Task: estimate the r2SCAN result for SrWO4 in I41/a (at 6 GPa) (remark: doubtful).
Answer: electron effective mass 3.43 m₀

Q: What does PBE+D3(BJ) give for triclinic SnSeS in P1, #1 ((001) biaxial strain, ε = +1%)?
A: The electron effective mass is 0.32 m₀.

Task: estimate the PBE result for YAlSe3 in R3c.
Answer: electron effective mass 0.38 m₀

Q: What does LDA give for trigonal BAl₃N₄ in P3m1, #156 (remark: doubtful)?
A: The electron effective mass is 0.38 m₀.

Q: What does PBE give for monoclinic ScAlO₃ in C2/m, #12 ((001) biaxial strain, ε_∥ = -2.25%, ε_⊥ = 0) (remark: doubtful)?
A: The electron effective mass is 1.34 m₀.

Q: What does PBEsol give for trigonal Rb₄TiPtBr₁₂ in P-3m1, #164 ((0001) biaxial strain, ε = +0.8%)?
A: The electron effective mass is 0.80 m₀.

Task: estimate the PBE+D3(BJ) result for trigonal MgAl₂SiO₆ in P-3m1, #164 ((0001) biaxial strain, ε = +1.5%).
Answer: electron effective mass 0.46 m₀

Q: What does PBE give for monoclinic Li₄ScNbN₄ in P2/m, #10?
A: The electron effective mass is 0.58 m₀.

Task: estimate the r2SCAN result for PbAl2ZrO6 in P4/mmm.
Answer: electron effective mass 0.75 m₀

Q: What does r2SCAN give for rhombohedral HfGeO₄ in R-3m, #166?
A: The electron effective mass is 0.41 m₀.

Q: What does PBEsol give for orthorhombic YSc₂InN₄ in Pmm2, #25 ((001) biaxial strain, ε = +1%)?
A: The electron effective mass is 0.26 m₀.

Task: estimate the PBEsol result for trigonal Mg₂ZnO₃ in P-3m1, #164 (-0.8% axial strain in the [0001] direction).
Answer: electron effective mass 0.31 m₀

Task: estimate the mBJ result for monoclinic ordered Sn₀.₁₂₅Si₀.₈₇₅C in Cm, #8 (remark: doubtful).
Answer: electron effective mass 0.39 m₀

Q: What does PBEsol give for tetragonal TaSbO₅ in I4mm, #107?
A: The electron effective mass is 0.92 m₀.

Task: estimate the PBEsol result for monoclinic Y₃Sc₂InN₆ in Pm, #6 (sheared by +5.4% between the [100] and [010] axes).
Answer: electron effective mass 0.25 m₀

Q: What does WC give for cubic ordered BaZr₀.₅Ti₀.₅O₃ in Fm-3m, #225?
A: The electron effective mass is 0.58 m₀.

Task: estimate the PBEsol result for hexagonal TiSiO₄ in P6₃mc, #186 (lattice parameters set to SnSiO₄ values).
Answer: electron effective mass 3.08 m₀

Task: estimate the PBE result for CuBS2 in R3m (remark: doubtful: the gap is so narrow that the bands may be inverted).
Answer: electron effective mass 0.30 m₀

Q: What does rev-vdW-DF2 give for monoclinic ordered GeS₀.₂₅Se₀.₅Te₀.₂₅ in Pm, #6 (-2% axial strain in the [010] direction) (remark: doubtful)?
A: The electron effective mass is 0.25 m₀.

Task: estimate the PBE+SOC result for orthorhombic GeTeO₄ in Cmmm, #65 (at 15 GPa) (remark: doubtful: the gap is so narrow that the bands may be inverted).
Answer: electron effective mass 0.78 m₀

Task: estimate the PBEsol result for trigonal SnSi₅C₆ in P3m1, #156 (at 3 GPa).
Answer: electron effective mass 0.41 m₀

Q: What does PBEsol give for a sheet of SiP (+2% biaxial strain in its plane)?
A: The electron effective mass is 0.27 m₀.

Q: What does LDA give for rhombohedral PbSiF₆ in R-3, #148 ((10-10) biaxial strain, ε_∥ = +1%, ε_⊥ = 0)?
A: The electron effective mass is 0.85 m₀.

Q: What does PBE give for orthorhombic MgSiN₂ in Pna2₁, #33 ((001) biaxial strain, ε = -0.8%)?
A: The electron effective mass is 0.35 m₀.

Task: estimate the PBE result for YbMg2SbBi in P3m1.
Answer: electron effective mass 0.25 m₀

Task: estimate the PBEsol result for rhombohedral KBiF₄ in R-3m, #166 (remark: doubtful).
Answer: electron effective mass 1.32 m₀

Q: What does PBE give for monoclinic SiZrO₄ in P2₁, #4?
A: The electron effective mass is 1.28 m₀.

Q: What does PBEsol give for SrAgPO4 in Cmcm?
A: The electron effective mass is 0.42 m₀.

Q: What does PBEsol+D3 give for Mg4Zn3O7 in R3m (at 2 GPa)?
A: The electron effective mass is 0.30 m₀.

Q: What does r2SCAN give for chalcopyrite AgAlTe₂ ((001) biaxial strain, ε = +1.6%)?
A: The electron effective mass is 0.13 m₀.

Q: What does PW91 give for rhombohedral BiSb₃Zr₄O₁₄ in R-3m, #166?
A: The electron effective mass is 0.55 m₀.

Q: What does PBE+D3(BJ)-ATM give for rutile GeO2 in P42/mnm (+1% biaxial strain in the (001) plane, other dimensions held)?
A: The electron effective mass is 0.21 m₀.